Relaxed structures from a DFT study of these cases, among others:
- the reaction 1/2 S2(g) → S(surface) on initially bare Cu(110), after adsorbing 1.4 S per nm²
- the reaction S(g) → S(surface) on initially bare Cu(110), after adsorbing 1.4 S per nm²
- the reaction H2S(g) → S(surface) + H2(g) on initially bare Cu(110), after adsorbing 1.4 S per nm²
- the removal of one surface atom as Cu(g) on initially bare Cu(110), after adsorbing 1.4 S per nm²
- the removal of one surface atom as Cu(g) on bare Cu(110)
- the reaction 1/2 S2(g) → S(surface) on initially bare Cu(110), after adsorbing 2.8 S per nm²
- the reaction S(g) → S(surface) on initially bare Cu(110), after adsorbing 2.8 S per nm²
- the reaction H2S(g) → S(surface) + H2(g) on initially bare Cu(110), after adsorbing 2.8 S per nm²

They can include metastable forms and reference structures, such as a clean host or a free molecule. Learned potentials proposed many of the starting structures, and made any amorphous part.

The surface at one coverage (Cu64S), relaxed in r2SCAN+rVV10 with the first 24 atoms held:
65
Lattice="10.07 0 0 0 7.1206 0 0 0 28" pbc="T T F"
Cu 1.259 1.78 2
Cu 3.776 1.78 2
Cu 6.294 1.78 2
Cu 8.811 1.78 2
Cu 1.259 5.34 2
Cu 3.776 5.34 2
Cu 6.294 5.34 2
Cu 8.811 5.34 2
Cu 0 0 3.259
Cu 2.518 0 3.259
Cu 5.035 0 3.259
Cu 7.552 0 3.259
Cu 0 3.56 3.259
Cu 2.518 3.56 3.259
Cu 5.035 3.56 3.259
Cu 7.552 3.56 3.259
Cu 1.259 1.78 4.517
Cu 3.776 1.78 4.517
Cu 6.294 1.78 4.517
Cu 8.811 1.78 4.517
Cu 1.259 5.34 4.517
Cu 3.776 5.34 4.517
Cu 6.294 5.34 4.517
Cu 8.811 5.34 4.517
Cu 0.001 0.002 5.774
Cu 2.516 0.002 5.774
Cu 0.001 3.558 5.774
Cu 2.516 3.558 5.774
Cu 5.035 3.563 5.771
Cu 7.553 3.563 5.771
Cu 5.035 7.118 5.771
Cu 7.553 7.118 5.771
Cu 1.258 1.78 7.045
Cu 3.783 1.78 7.029
Cu 6.293 1.78 7.022
Cu 8.804 1.78 7.029
Cu 1.258 5.34 7.038
Cu 3.772 5.34 7.026
Cu 6.293 5.34 7.034
Cu 8.815 5.34 7.026
Cu 2.523 3.579 8.276
Cu 5.028 3.59 8.284
Cu 7.558 3.59 8.284
Cu 10.063 3.579 8.276
Cu 2.523 7.102 8.276
Cu 5.028 7.091 8.284
Cu 7.558 7.091 8.284
Cu 10.063 7.102 8.276
Cu 6.293 1.78 9.435
Cu 3.74 1.78 9.524
Cu 8.845 1.78 9.525
Cu 1.257 1.78 9.579
Cu 1.258 5.34 9.582
Cu 6.292 5.34 9.632
Cu 3.818 5.34 9.66
Cu 8.767 5.34 9.66
Cu 0.006 0.001 10.715
Cu 2.509 0.001 10.715
Cu 0.005 3.559 10.715
Cu 2.509 3.559 10.715
Cu 5.021 0.081 10.792
Cu 7.563 0.081 10.792
Cu 5.021 3.479 10.791
Cu 7.563 3.479 10.791
S 6.292 1.78 11.818

The surface at one coverage (Cu64S2), relaxed in r2SCAN+rVV10 with the first 24 atoms held:
66
Lattice="10.07 0 0 0 7.1206 0 0 0 28" pbc="T T F"
Cu 1.259 1.78 2
Cu 3.776 1.78 2
Cu 6.294 1.78 2
Cu 8.811 1.78 2
Cu 1.259 5.34 2
Cu 3.776 5.34 2
Cu 6.294 5.34 2
Cu 8.811 5.34 2
Cu 0 0 3.259
Cu 2.518 0 3.259
Cu 5.035 0 3.259
Cu 7.552 0 3.259
Cu 0 3.56 3.259
Cu 2.518 3.56 3.259
Cu 5.035 3.56 3.259
Cu 7.552 3.56 3.259
Cu 1.259 1.78 4.517
Cu 3.776 1.78 4.517
Cu 6.294 1.78 4.517
Cu 8.811 1.78 4.517
Cu 1.259 5.34 4.517
Cu 3.776 5.34 4.517
Cu 6.294 5.34 4.517
Cu 8.811 5.34 4.517
Cu 2.517 0.005 5.773
Cu 5.035 0.006 5.773
Cu 0 3.566 5.773
Cu 2.517 3.555 5.773
Cu 5.035 3.555 5.773
Cu 7.552 3.566 5.773
Cu 0 7.115 5.773
Cu 7.552 7.115 5.773
Cu 1.247 1.78 7.024
Cu 3.775 1.78 7.041
Cu 6.304 1.78 7.024
Cu 8.81 1.78 7.019
Cu 1.269 5.34 7.024
Cu 3.776 5.34 7.019
Cu 6.282 5.34 7.024
Cu 8.81 5.34 7.041
Cu 2.503 0.01 8.281
Cu 5.046 0.01 8.282
Cu 2.503 3.55 8.281
Cu 5.046 3.55 8.281
Cu 0.011 3.57 8.281
Cu 7.538 3.571 8.281
Cu 0.011 7.11 8.281
Cu 7.539 7.11 8.281
Cu 8.808 1.78 9.428
Cu 3.773 5.34 9.428
Cu 1.335 1.78 9.595
Cu 3.774 1.78 9.621
Cu 6.212 1.78 9.595
Cu 1.177 5.34 9.595
Cu 6.37 5.34 9.594
Cu 8.809 5.34 9.621
Cu 0.005 0.079 10.782
Cu 7.541 0.078 10.783
Cu 0.004 3.481 10.782
Cu 7.542 3.482 10.782
Cu 2.506 3.639 10.783
Cu 5.04 3.64 10.783
Cu 2.507 7.042 10.782
Cu 5.04 7.041 10.782
S 8.807 1.78 11.799
S 3.773 5.34 11.799

The surface at one coverage (Cu64S4), relaxed in r2SCAN+rVV10 with the first 24 atoms held:
68
Lattice="10.07 0 0 0 7.1206 0 0 0 28" pbc="T T F"
Cu 1.259 1.78 2
Cu 3.776 1.78 2
Cu 6.294 1.78 2
Cu 8.811 1.78 2
Cu 1.259 5.34 2
Cu 3.776 5.34 2
Cu 6.294 5.34 2
Cu 8.811 5.34 2
Cu 0 0 3.259
Cu 2.518 0 3.259
Cu 5.035 0 3.259
Cu 7.552 0 3.259
Cu 0 3.56 3.259
Cu 2.518 3.56 3.259
Cu 5.035 3.56 3.259
Cu 7.552 3.56 3.259
Cu 1.259 1.78 4.517
Cu 3.776 1.78 4.517
Cu 6.294 1.78 4.517
Cu 8.811 1.78 4.517
Cu 1.259 5.34 4.517
Cu 3.776 5.34 4.517
Cu 6.294 5.34 4.517
Cu 8.811 5.34 4.517
Cu 0 0 5.774
Cu 2.517 0 5.774
Cu 5.035 0 5.774
Cu 7.552 0 5.774
Cu 0 3.56 5.774
Cu 2.517 3.56 5.774
Cu 5.035 3.56 5.774
Cu 7.552 3.56 5.774
Cu 1.259 1.78 7.027
Cu 3.776 1.78 7.042
Cu 6.294 1.78 7.027
Cu 8.811 1.78 7.042
Cu 1.258 5.34 7.042
Cu 3.776 5.34 7.027
Cu 6.293 5.34 7.042
Cu 8.811 5.34 7.027
Cu 0 0 8.298
Cu 2.517 0 8.298
Cu 5.035 0 8.298
Cu 7.552 0 8.298
Cu 0 3.56 8.298
Cu 2.517 3.56 8.298
Cu 5.035 3.56 8.298
Cu 7.552 3.56 8.298
Cu 1.258 1.78 9.518
Cu 6.293 1.78 9.518
Cu 3.776 5.34 9.518
Cu 8.811 5.34 9.518
Cu 3.776 1.78 9.559
Cu 8.811 1.78 9.559
Cu 1.258 5.34 9.559
Cu 6.293 5.34 9.559
Cu 2.516 0 10.88
Cu 5.033 0 10.88
Cu 7.551 0 10.88
Cu 10.068 0 10.88
Cu 2.516 3.561 10.88
Cu 5.034 3.56 10.88
Cu 7.551 3.561 10.879
Cu 10.068 3.56 10.88
S 3.773 1.78 11.874
S 8.809 1.78 11.874
S 1.256 5.341 11.874
S 6.291 5.341 11.874

The surface at one coverage (Cu64S6), relaxed in r2SCAN+rVV10 with the first 24 atoms held:
70
Lattice="10.07 0 0 0 7.1206 0 0 0 28" pbc="T T F"
Cu 1.259 1.78 2
Cu 3.776 1.78 2
Cu 6.294 1.78 2
Cu 8.811 1.78 2
Cu 1.259 5.34 2
Cu 3.776 5.34 2
Cu 6.294 5.34 2
Cu 8.811 5.34 2
Cu 0 0 3.259
Cu 2.518 0 3.259
Cu 5.035 0 3.259
Cu 7.552 0 3.259
Cu 0 3.56 3.259
Cu 2.518 3.56 3.259
Cu 5.035 3.56 3.259
Cu 7.552 3.56 3.259
Cu 1.259 1.78 4.517
Cu 3.776 1.78 4.517
Cu 6.294 1.78 4.517
Cu 8.811 1.78 4.517
Cu 1.259 5.34 4.517
Cu 3.776 5.34 4.517
Cu 6.294 5.34 4.517
Cu 8.811 5.34 4.517
Cu 2.517 0 5.765
Cu 5.045 0 5.773
Cu 7.555 0 5.79
Cu 10.061 0 5.77
Cu 2.517 3.56 5.765
Cu 5.045 3.56 5.773
Cu 7.555 3.56 5.79
Cu 10.061 3.56 5.77
Cu 1.242 1.78 7.012
Cu 3.789 1.78 7.008
Cu 6.299 1.78 7.04
Cu 1.242 5.34 7.012
Cu 3.789 5.34 7.008
Cu 6.299 5.34 7.04
Cu 8.812 1.78 7.072
Cu 8.812 5.34 7.072
Cu 2.502 0 8.221
Cu 2.501 3.56 8.221
Cu 5.056 0 8.293
Cu 7.565 0 8.321
Cu 10.052 0 8.297
Cu 5.056 3.56 8.292
Cu 7.565 3.56 8.321
Cu 10.052 3.56 8.299
Cu 1.272 1.779 9.535
Cu 3.775 1.78 9.518
Cu 1.272 5.341 9.536
Cu 3.775 5.34 9.518
Cu 6.277 1.781 9.552
Cu 8.82 1.781 9.637
Cu 6.277 5.34 9.552
Cu 8.821 5.34 9.637
S 2.58 0 10.609
S 2.581 3.56 10.609
Cu 4.941 0 10.835
Cu 7.45 0 10.831
Cu 4.942 3.56 10.833
Cu 7.453 3.56 10.831
Cu 0.14 0 10.904
Cu 0.147 3.56 10.911
S 9.344 1.78 11.96
S 9.344 5.34 11.96
Cu 7.222 1.781 12.525
Cu 7.222 5.34 12.525
S 5.973 0 12.784
S 5.97 3.56 12.784

The surface at one coverage (Cu64S6), relaxed in r2SCAN+rVV10 with the first 24 atoms held:
70
Lattice="10.07 0 0 0 7.1206 0 0 0 28" pbc="T T F"
Cu 1.259 1.78 2
Cu 3.776 1.78 2
Cu 6.294 1.78 2
Cu 8.811 1.78 2
Cu 1.259 5.34 2
Cu 3.776 5.34 2
Cu 6.294 5.34 2
Cu 8.811 5.34 2
Cu 0 0 3.259
Cu 2.518 0 3.259
Cu 5.035 0 3.259
Cu 7.552 0 3.259
Cu 0 3.56 3.259
Cu 2.518 3.56 3.259
Cu 5.035 3.56 3.259
Cu 7.552 3.56 3.259
Cu 1.259 1.78 4.517
Cu 3.776 1.78 4.517
Cu 6.294 1.78 4.517
Cu 8.811 1.78 4.517
Cu 1.259 5.34 4.517
Cu 3.776 5.34 4.517
Cu 6.294 5.34 4.517
Cu 8.811 5.34 4.517
Cu 0.01 0 5.773
Cu 2.519 0 5.79
Cu 5.026 0 5.77
Cu 7.552 0 5.765
Cu 0.01 3.56 5.773
Cu 2.519 3.56 5.79
Cu 5.026 3.56 5.77
Cu 7.552 3.56 5.765
Cu 1.264 1.78 7.04
Cu 6.276 1.78 7.012
Cu 8.824 1.78 7.008
Cu 1.264 5.34 7.04
Cu 6.276 5.34 7.012
Cu 8.824 5.34 7.008
Cu 3.777 1.78 7.072
Cu 3.777 5.34 7.072
Cu 7.536 0 8.221
Cu 7.536 3.56 8.221
Cu 0.021 0 8.292
Cu 2.53 0 8.321
Cu 5.016 0 8.298
Cu 0.021 3.56 8.292
Cu 2.53 3.56 8.321
Cu 5.016 3.56 8.298
Cu 6.306 1.78 9.537
Cu 8.809 1.78 9.518
Cu 6.306 5.34 9.537
Cu 8.809 5.34 9.518
Cu 1.241 1.78 9.552
Cu 3.785 1.78 9.635
Cu 1.242 5.34 9.552
Cu 3.785 5.34 9.636
S 7.616 0 10.609
S 7.616 3.56 10.609
Cu 2.416 0.001 10.831
Cu 9.976 0 10.835
Cu 2.416 3.56 10.83
Cu 9.976 3.56 10.835
Cu 5.175 0 10.906
Cu 5.175 3.56 10.906
S 4.306 1.78 11.959
S 4.308 5.34 11.959
Cu 2.185 1.78 12.526
Cu 2.187 5.34 12.524
S 0.935 -0.001 12.784
S 0.935 3.561 12.784

The surface at one coverage (Cu64S8), relaxed in r2SCAN+rVV10 with the first 24 atoms held:
72
Lattice="10.07 0 0 0 7.1206 0 0 0 28" pbc="T T F"
Cu 1.259 1.78 2
Cu 3.776 1.78 2
Cu 6.294 1.78 2
Cu 8.811 1.78 2
Cu 1.259 5.34 2
Cu 3.776 5.34 2
Cu 6.294 5.34 2
Cu 8.811 5.34 2
Cu 0 0 3.259
Cu 2.518 0 3.259
Cu 5.035 0 3.259
Cu 7.552 0 3.259
Cu 0 3.56 3.259
Cu 2.518 3.56 3.259
Cu 5.035 3.56 3.259
Cu 7.552 3.56 3.259
Cu 1.259 1.78 4.517
Cu 3.776 1.78 4.517
Cu 6.294 1.78 4.517
Cu 8.811 1.78 4.517
Cu 1.259 5.34 4.517
Cu 3.776 5.34 4.517
Cu 6.294 5.34 4.517
Cu 8.811 5.34 4.517
Cu 0.004 0 5.8
Cu 2.502 0 5.783
Cu 5.028 0 5.75
Cu 7.57 0 5.769
Cu 0.004 3.56 5.8
Cu 2.502 3.56 5.783
Cu 5.028 3.56 5.75
Cu 7.57 3.56 5.769
Cu 3.74 1.78 7.008
Cu 6.292 1.78 6.993
Cu 3.74 5.34 7.008
Cu 6.292 5.34 6.993
Cu 1.254 1.78 7.096
Cu 8.853 1.78 7.078
Cu 1.254 5.34 7.096
Cu 8.853 5.34 7.078
Cu 4.992 0 8.23
Cu 4.992 3.56 8.23
Cu 2.511 0 8.324
Cu 7.612 0 8.274
Cu 2.512 3.56 8.324
Cu 7.612 3.56 8.274
Cu 0.016 0 8.391
Cu 0.016 3.56 8.391
S 6.366 1.78 9.372
S 6.366 5.341 9.372
Cu 3.812 1.78 9.55
Cu 3.812 5.34 9.55
Cu 1.26 1.78 9.679
Cu 8.769 1.781 9.691
Cu 1.26 5.34 9.679
Cu 8.768 5.34 9.691
Cu 5.256 -0.001 10.689
Cu 5.257 3.56 10.687
Cu 2.688 0 10.862
Cu 2.689 3.56 10.862
Cu 10.051 0 11.009
Cu 10.05 3.561 11.011
S 1.942 1.78 12.02
S 8.789 1.779 11.987
S 1.941 5.34 12.019
S 8.788 5.343 11.987
Cu 7.456 0.001 12.2
Cu 7.461 3.56 12.196
Cu 4.157 1.782 12.28
Cu 4.157 5.339 12.279
S 5.397 0 12.904
S 5.401 3.56 12.903

The surface at one coverage (Cu64S12), relaxed in r2SCAN+rVV10 with the first 24 atoms held:
76
Lattice="10.07 0 0 0 7.1206 0 0 0 28" pbc="T T F"
Cu 1.259 1.78 2
Cu 3.776 1.78 2
Cu 6.294 1.78 2
Cu 8.811 1.78 2
Cu 1.259 5.34 2
Cu 3.776 5.34 2
Cu 6.294 5.34 2
Cu 8.811 5.34 2
Cu 0 0 3.259
Cu 2.518 0 3.259
Cu 5.035 0 3.259
Cu 7.552 0 3.259
Cu 0 3.56 3.259
Cu 2.518 3.56 3.259
Cu 5.035 3.56 3.259
Cu 7.552 3.56 3.259
Cu 1.259 1.78 4.517
Cu 3.776 1.78 4.517
Cu 6.294 1.78 4.517
Cu 8.811 1.78 4.517
Cu 1.259 5.34 4.517
Cu 3.776 5.34 4.517
Cu 6.294 5.34 4.517
Cu 8.811 5.34 4.517
Cu 2.512 0 5.769
Cu 5.042 0 5.764
Cu 7.559 0 5.816
Cu 10.066 0 5.783
Cu 2.511 3.56 5.774
Cu 5.041 3.56 5.758
Cu 7.559 3.56 5.816
Cu 10.064 3.56 5.776
Cu 1.268 1.779 7.022
Cu 3.784 1.776 7.023
Cu 6.294 1.778 7.029
Cu 1.268 5.341 7.021
Cu 3.784 5.344 7.023
Cu 6.294 5.343 7.029
Cu 8.786 1.776 7.086
Cu 8.786 5.345 7.085
Cu 2.537 0 8.247
Cu 5.049 0 8.228
Cu 5.045 3.56 8.204
Cu 0.039 3.56 8.27
Cu 2.544 3.56 8.253
Cu 0.029 7.12 8.293
Cu 7.511 0 8.41
Cu 7.522 3.562 8.403
S 9.052 1.8 9.544
S 9.051 5.321 9.544
Cu 3.828 1.795 9.613
Cu 3.827 5.324 9.613
Cu 1.249 1.778 9.682
Cu 1.248 5.34 9.683
S 5.955 3.563 10.227
S 5.949 0.002 10.272
S 2.448 3.559 10.61
S 2.49 7.119 10.568
Cu 8.101 0 10.941
Cu 8.111 3.551 10.966
Cu 5.718 1.822 11.59
Cu 5.717 5.304 11.591
Cu 1.677 0.002 12.673
S 9.426 0.001 12.728
Cu 2.492 3.563 12.865
S 8.649 3.562 13.113
Cu 7.76 1.348 13.277
Cu 0.311 2.18 13.325
Cu 0.311 4.944 13.325
Cu 7.759 5.777 13.278
Cu 4.957 3.562 13.373
Cu 3.989 0.002 13.762
S 5.627 1.571 13.794
S 5.627 5.553 13.796
S 2.375 1.703 14.031
S 2.374 5.422 14.034

The surface at one coverage (Cu64S12), relaxed in r2SCAN+rVV10 with the first 24 atoms held:
76
Lattice="10.07 0 0 0 7.1206 0 0 0 28" pbc="T T F"
Cu 1.259 1.78 2
Cu 3.776 1.78 2
Cu 6.294 1.78 2
Cu 8.811 1.78 2
Cu 1.259 5.34 2
Cu 3.776 5.34 2
Cu 6.294 5.34 2
Cu 8.811 5.34 2
Cu 0 0 3.259
Cu 2.518 0 3.259
Cu 5.035 0 3.259
Cu 7.552 0 3.259
Cu 0 3.56 3.259
Cu 2.518 3.56 3.259
Cu 5.035 3.56 3.259
Cu 7.552 3.56 3.259
Cu 1.259 1.78 4.517
Cu 3.776 1.78 4.517
Cu 6.294 1.78 4.517
Cu 8.811 1.78 4.517
Cu 1.259 5.34 4.517
Cu 3.776 5.34 4.517
Cu 6.294 5.34 4.517
Cu 8.811 5.34 4.517
Cu 2.512 0 5.769
Cu 5.042 0 5.764
Cu 7.559 0 5.816
Cu 10.066 0 5.783
Cu 2.511 3.56 5.774
Cu 5.042 3.56 5.758
Cu 7.559 3.56 5.816
Cu 10.064 3.56 5.777
Cu 1.268 1.779 7.022
Cu 3.784 1.776 7.023
Cu 6.294 1.778 7.029
Cu 1.268 5.341 7.021
Cu 3.784 5.344 7.023
Cu 6.294 5.343 7.029
Cu 8.786 1.776 7.086
Cu 8.786 5.345 7.085
Cu 2.537 0 8.247
Cu 5.049 0 8.228
Cu 5.045 3.56 8.204
Cu 0.039 3.56 8.27
Cu 2.544 3.56 8.253
Cu 0.029 7.12 8.294
Cu 7.511 0 8.41
Cu 7.521 3.562 8.404
S 9.052 1.8 9.544
S 9.051 5.321 9.545
Cu 3.828 1.796 9.613
Cu 3.828 5.324 9.613
Cu 1.248 1.778 9.682
Cu 1.248 5.341 9.683
S 5.955 3.563 10.227
S 5.949 0.002 10.273
S 2.448 3.559 10.61
S 2.49 7.119 10.568
Cu 8.1 0 10.942
Cu 8.11 3.553 10.966
Cu 5.717 1.821 11.59
Cu 5.717 5.304 11.592
Cu 1.676 0.001 12.672
S 9.426 0.001 12.729
Cu 2.491 3.562 12.865
S 8.648 3.562 13.113
Cu 7.759 1.347 13.278
Cu 0.31 2.179 13.326
Cu 0.31 4.944 13.325
Cu 7.758 5.776 13.278
Cu 4.956 3.561 13.373
Cu 3.989 0.001 13.762
S 5.627 1.57 13.795
S 5.626 5.552 13.796
S 2.374 1.702 14.031
S 2.374 5.421 14.032
